hexagonal La2O3 [P-3m1], F on O's site, in its lowest form at each charge by r²SCAN (remark: unreliable, as a carrier is only weakly bound; not checked against measurements) → slope of the formation energy with tensile biaxial strain in the (001) plane (charge -1, Fermi level at the valence band top) -139 meV/%, slope of the formation energy with tensile strain under uniaxial stress along [100] (charge -1, Fermi level at the valence band top, minimum over orientations) -28 meV/%, slope of the formation energy with tensile strain under uniaxial stress along [100] (charge -1, Fermi level at the valence band top, maximum over orientations) -26 meV/%
the reaction MoO(NH)(OH)Cl* → MoO(OH)Cl* + NH* on Mo/N-terminated β-Mo2N(001) by harmonic transition-state theory on r2SCAN+rVV10//rev-vdW-DF2 (remark: the same calculation in rev-vdW-DF2 missed its lab check on barriers) → log10 of the forward rate constant in s⁻¹ (200 °C) -2.7, log10 of the forward rate constant in s⁻¹ (300 °C) 0.0, log10 of the forward rate constant in s⁻¹ (400 °C) 2.0, log10 of the backward rate constant in s⁻¹ (300 °C, per site at unit coverages) 2.3
neutral F atom interacting with a neutral Mo atom in vacuum, pair energy minus the sum of the isolated-atom energies, lowest state found by scalar-relativistic ωB97M-V (remark: not checked against measurements) → interaction energy (0.2 Å apart) 7220.7 eV, interaction energy (0.25 Å apart) 4512.6 eV, interaction energy (0.3 Å apart) 2941.8 eV, interaction energy (0.35 Å apart) 1999.3 eV, interaction energy (0.4 Å apart) 1413.0 eV, interaction energy (0.45 Å apart) 1031.3 eV
Mo2RuB2 [Pnnm], axes c < a < b by r²SCAN → lattice constant a 7.475 Å, lattice constant b 9.576 Å, lattice constant c 3.078 Å
ZnO, zinc-site phosphorus by HSE06 (remark: this charge state isn't settled) → distance from the P atom to its nearest neighbour, O (charge +3) 1.56 Å, displacement of the P atom from the lattice site (charge +3) 0.01 Å
borophosphosilicate glass (Si28B6P4O75, B:P:Si = 3:2:14), reaction B-O + NH3 → B-NH2 + H-O of one molecule with one B-O bond, at one 1.37 Å bond between the attacked B (bonded to 3 O) and the leaving O (bonded to 1 B and 1 Si, bond angle 144°), selected for its low transition state by rev-vdW-DF2 on r2SCAN+rVV10 geometries (remark: barely checked against measurements; the glass is a bond-switching model; other bonds change too; probably about 0.2 eV too low, to judge by coupled cluster on molecules; the highest of 3 saddles) → transition-state energy (relative to the free gas and the empty glass) 0.14 eV, activation barrier (from the molecule's lowest state beside the bond) 0.59 eV
the gas-phase reaction PCl2(hmds) → PCl2 + hmds, hmds: bis(trimethylsilyl)amido by a collision-limit estimate on ωB97M(2)//PBE0-D3(BJ) (remark: not checked against measurements) → log10 of an upper bound on the high-pressure rate constant in s⁻¹ (200 °C) -19.3, log10 of an upper bound on the high-pressure rate constant in s⁻¹ (300 °C) -12.3, log10 of an upper bound on the high-pressure rate constant in s⁻¹ (400 °C) -7.4
a-In–Ga–Zn–O with cation ratio In:Ga:Zn = 2:2:1, In atom (bonded to 5 O at 2.06 to 2.15 Å), quenched, defect-free, sample ID 5 by HSE06 on r2SCAN geometries (remark: such values missed their lab check, which had only other elements; a learned potential made the glass) → quadrupole coupling C_Q of ¹¹⁵In 170 MHz
aqueous conversion of [B(HPO4)(OH)2]⁻ (trigonal planar, singlet, ligand bound by 1 phosphoryl O, protonated at phosphoryl O) to [B(HPO4)(OH)2(H2O)]⁻ (tetrahedral, singlet, ligand bound by 1 phosphoryl O, protonated at phosphoryl O), balanced by liquid water; ligand, in any protonation state: phosphate by PBE0-D3(BJ)/SMD//B3LYP-D4 with no outer waters (remark: not checked against measurements) → standard Gibbs energy change at 25 °C 32.6 kJ/mol
amorphous SiO2 with 4.1 Si-CH3 per nm², etch step (*O)3Si(CH3) + HF(g) + H2O(g) → (*O)3SiF + CH4(g) + H2O(g) (HF replacing CH3, with H2O as the proton's relay), Si site, starting bonds (Å): O 1.62, O 1.64, O 1.67, C 1.85, cell 1.45 nm² by RPBE//r2SCAN+rVV10 (remark: not checked against measurements; may include the release of crowding strain; one patch of a glass that a learned potential made; one site of one small amorphous model) → reaction energy (from the separated reactants to the separated products) -1.66 eV, reaction energy (from the separated reactants to the adsorbed products, before desorption) -1.60 eV, desorption energy of both gaseous products -0.06 eV
polar orthorhombic (Pca21) HfO2 with La on 6.25% of the cation sites and Ta on 6.25% of the cation sites, stress-free, one quasi-random Hf28La2Ta2O64 cell by GGA-PBEsol (remark: not checked against measurements) → mean optical permittivity 5.20
H3O⁺-assisted cleavage of the V–O bond by HF in water for the VO(OH)2-OVO(OH)2 cluster model of V2O5, 3 additional explicit water molecules, 1 M preassociated etchant, incoming ligand binds to the metal first by ωB97M-V/SMD//B3LYP-D4 (remark: this method missed its lab check; the change with temperature is unreliable; the metal has fewer neighbors than in many solids, so may react far more easily than its film; the metal may hold too few waters; ωB97M-V's barriers on metals are below measured ones; forms with a further bridge, which can be much lower, were left out) → Gibbs energy barrier at 80 °C (largest rise from the reactants or any minimum reached first) 56.4 kJ/mol, log10 of the Eyring rate per bond in s⁻¹ (80 °C, 1 mol/L of preassociated etchant) 4.5
Al [Fm-3m], under (111)[11-2] shear, all other stress components relaxed by r²SCAN → volume change (at 1.4% shear strain) 0.0 %, volume change (at 3.5% shear strain) 0.1 %, volume change (at 7% shear strain) 0.4 %, volume change (at 10.5% shear strain) 0.7 %, volume change (at 14% shear strain) 1.1 %
monoclinic ZrO2 [P21/c], zirconium-site rhodium, total magnetic moment 3 μB for q = +2 and 2 μB for q = +1 by r²SCAN (remark: the same atoms are lower as another defect; the host also self-traps holes; from an extrapolated curve; such barriers missed their lab check, and real ones can be far lower) → Marcus capture barrier (hole capture at charge +1) 0.12 eV
GaAs (F-43m) with Bi replacing 3.12% of the As atoms (6.9×10²⁰ cm⁻³), periodic dopants in charge state q = 0, undoped lattice parameters from r2SCAN, w/o SOC by r²SCAN (remark: not checked against measurements) → shift of the valence band edge on doping (aligned at the host's cores) 0.081 eV, spectral weight kept by the valence band edge 95 %, share of the valence band edge on Bi 6.7 %, shift of the conduction band edge on doping (aligned at the host's cores) 0.014 eV, spectral weight kept by the conduction band edge 95 %, share of the conduction band edge on Bi 0.7 %
gaseous GaMe2(OtBu), name: (tert-butoxo)dimethylgallium by ωB97M-V//ωB97X-D3(BJ) (remark: not checked against measurements) → vertical ionization energy 9.34 eV, adiabatic ionization energy 8.49 eV
gallium zinc oxide (amorphous, 5 Ga per 1 Zn), O atom (bonded to 1 Ga and 3 Zn; 2.62 Å from the defect) at an O vacancy (charge +2; the missing O was bonded to 2 Ga and 2 Zn; nearest metals Ga at 2.2 Å, Ga at 2.4 Å, Zn at 2.5 Å, Zn at 2.7 Å and Ga at 3.0 Å) by LAK on r2SCAN geometries (remark: such values missed their lab check; a learned potential made the glass; includes a lasting rearrangement of the glass) → quadrupole coupling C_Q of ¹⁷O 2.32 MHz
amorphous HfO2 with 6.7 F per nm², reaction MoF6 → MoF5* + F* (with one of the surface's O pulled off it and onto the Mo in the product's settled form), 1.19 nm² cell, gas at 10 Pa by transition-state theory on r2SCAN+rVV10 (remark: this method missed its lab check on sticking probabilities; one patch of a glass that a learned potential made; the slab has a lower form) → log10 of the reverse rate constant in s⁻¹ (250 °C) 4.1
Si(100)-(2×1) with every dimer capped by one NH2 and one H, the NH2 groups aligned on one side of the row, Mo atom (in ClMoO2; bonded to 2 O and Cl, and to N of the surface) of the adsorbed product of the step N-H* + MoO2Cl2 → N-MoO2Cl* + HCl, surface coverage 0.85 nm⁻² by PBEsol ΔSCF on r2SCAN+rVV10 geometries (remark: its lab check passed, but had no case like this; its calibration, in a metal, may not carry over; the product may have lower forms; less sure, as electrons probably drifted into a level that the hole pulls down; functionals disagree widely; less sure for a transition metal in a compound) → core-level Mo 3d5/2 binding energy (from the vacuum level of the adsorbate-free surface, calibrated to one measured line) 235.21 eV
perovskite SrTiO3:La,Al (4 La_Sr + 4 Al_Ti per 8 f.u.), one quasi-random cell, stress-free, space group Cc, pseudocubic axes a ≤ b ≤ c, single domain at 0 K and fixed strain by r2SCAN+rVV10 with PBEsol's Born charges and ε∞ (remark: this method missed its lab check; omits the quantum motion that keeps real SrTiO3 non-polar) → lowest principal static permittivity 39.0, middle principal static permittivity 40.5, highest principal static permittivity 49.1
perovskite SrSnO3, stress-free, space group Pnma, pseudocubic axes a ≤ b ≤ c by PBEsol on r2SCAN+rVV10 geometries (remark: not checked against measurements) → mean Born effective charge of Sr along a 2.50 e, mean Born effective charge of Sr along b 2.54 e, mean Born effective charge of Sr along c 2.54 e, mean Born effective charge of Sn along a 4.29 e, mean Born effective charge of Sn along b 4.28 e, mean Born effective charge of Sn along c 4.28 e
a-In–Ga–Zn–O with cation ratio In:Ga:Zn = 2:1:3, In atom (bonded to 5 O; 2.71 Å from the defect) at interstitial H (charge +1; as a hydroxyl; nearest metals Zn at 2.4 Å, Zn at 2.4 Å, In at 2.7 Å, In at 2.8 Å and In at 2.8 Å) by LAK on r2SCAN geometries (remark: such values missed their lab check, which had only other elements; a learned potential made the glass) → quadrupole coupling C_Q of ¹¹⁵In 81 MHz
a-In–Ga–Zn–O with cation ratio In:Ga:Zn = 1:3:6, O atom (neighbours Zn at 1.88 Å (which has 3 O), Zn at 1.89 Å (4 O), In at 2.04 Å (5 O); 2.84 Å from the defect) at an O vacancy (charge +1; the missing O was bonded to 4 Zn; nearest metals Zn at 1.8 Å, Zn at 2.1 Å, Zn at 2.7 Å, Zn at 2.8 Å and Ga at 3.5 Å) by HSE06 on r2SCAN geometries (remark: a learned potential made the glass; this form is never the stable one in HSE06) → net s spin on the atom (in its PAW sphere) 0.005 electrons, net p spin on the atom (in its PAW sphere) 0.030 electrons
the gas-phase dissociative electron attachment e⁻ + La(OH)2 → La(OH)⁻ + OH by ωB97M-V//ωB97X-D3(BJ) (remark: not checked against measurements) → thermochemical threshold energy at 0 K 4.79 eV
elementary step SiI2OH* + * → SiI2* + OH* on Si-terminated Mo3Si(110) by rev-vdW-DF2 → O-Si distance in the transition state (breaking bond) 2.52 Å, magnitude of the transition state's imaginary frequency (rigid slab) 147 cm-1, net Bader charge on the adsorbate in the transition state -0.79 e, zero-point correction to the forward barrier -0.01 eV
Cu [Fm-3m], hydrostatic stress fixed at σh = 2 GPa, tensile by RPBE → lattice constant a 3.694 Å; vs lab value: Cu (ccp, Fm-3m) at ambient pressure: a = 3.615 Å
beta-ZrF4 (100), top Zr atom (originally bonded to 6 F) carrying 2 C2H5 (the surface has 2 F fewer), 1.54 nm² surface cell by r2SCAN+rVV10 → Bader charge of the Zr atom 2.50 e, total Bader charge of the ligands -0.84 e, outward displacement of the Zr atom 0.17 Å, length of the Zr atom's shortest bond to the surface 2.10 Å, number of the Zr atom's remaining bonds to the surface 5
gas-phase proton-transfer reaction ZrCl4 + N2H4 → Zr(NH2NH)Cl3 + HCl by ωB97M-V//ωB97X-D3(BJ) (remark: this method missed its lab check on activation energies; the saddle lies below the separated products) → activation enthalpy at 298 K (from separated reactants, singlet path) 10.4 kJ/mol
Pd2Si [P-62m], (10-10) surface, outer planes as cut: Si/Pd/Pd2Si/Pd at depths of 0.0/0.4/1.9/3.4 Å by r2SCAN+rVV10//rev-vdW-DF2 (remark: not checked against measurements) → work function 4.7 eV; vs lab value: Pd2Si (P-62m): work function = 5.1 eV (approximate mid-value of reported values)
carbon-doped oxide (SiCOH) with one CH3 for every three Si (amorphous Si30C10O55H30 model), reaction Si-CH3 + HF → Si-F + CH4 of one molecule with one Si-CH3 bond, at one 1.83 Å bond picked for a low product, with the attacked Si bonded to 3 O and 1 C, and the leaving C to 3 H and 1 Si at angles of 110°, 111° and 112° to the bond, in the product by r2SCAN+rVV10 (remark: the glass is a bond-switching model) → distance from the attacked Si to the molecule's F 1.58 Å
gas-phase dissociation GaMe2(NH3) → GaMe2 + NH3 by B2GP-PLYP-D3(BJ)//ωB97X-D3(BJ) (remark: not checked against measurements) → bond dissociation energy at 0 K 0.55 eV
bare W(110), ordered monolayer of the phosphonic acid C4H11O3P (R-PO(OH)2 → RPO3H* + ½ H2, R = butyl) by rev-vdW-DF2 (remark: this kind of calculation missed its lab check) → packing density with the lowest energy per molecule (out of 3.54, 4.04 and 4.72) 4.72 molecules/nm²